DD-PBE0 on HSE06 geometries gives the Sn-Sn pair (Sn_Hf–Sn_Hf) in monoclinic HfO2 (No. 14) (charge +1, spin 1/2, about C1 symmetry, nucleus: O with 3 Hf at 2.04 to 2.19 Å, 2.65 Å from the atom with the most spin) a Fermi contact hyperfine coupling a_iso of ¹⁷O of -14.0 MHz, a ¹⁷O dipolar hyperfine coupling T (A∥ = a_iso + 2T) of -15.4 MHz, a CQ(¹⁷O) of -1.99 MHz and a ∫(ρ↑ − ρ↓) dV over the atom's Voronoi cell of 0.090 electrons.
r2SCAN on HSE06 geometries gives the Zn-Zn pair (Zn_Al–Zn_Al) in sapphire (Al2O3) (charge +1, spin 3/2, about C1 symmetry, nucleus: O with 3 Al at 1.88 to 2.01 Å and 1 Zn at 2.08 Å, 2.78 Å from the atom with the most spin) (remark: the ground state is unsure; in a test radical the isotropic part was over 25% off the all-electron value) a Fermi contact hyperfine coupling a_iso of ¹⁷O of -15.0 MHz and a ¹⁷O dipolar hyperfine coupling T (A∥ = a_iso + 2T) of -15.1 MHz.
PBEsol on HSE06 geometries predicts that Co substituting for Zr in baddeleyite (ZrO2) (charge +2, spin 5/2, about C1 symmetry, nucleus: O with 1 Co at 1.99 Å and 3 Zr at 2.22 to 2.67 Å, 1.99 Å from the atom with the most spin) (remark: a lower, rearranged state exists; the ground state is unsure; another electronic state than HSE06's) has a Fermi contact hyperfine coupling a_iso of ¹⁷O of -6.14 MHz, a ¹⁷O dipolar hyperfine coupling T (A∥ = a_iso + 2T) of -2.94 MHz, a CQ(¹⁷O) of -3.23 MHz and a ∫(ρ↑ − ρ↓) dV over the atom's Voronoi cell of 0.195 electrons.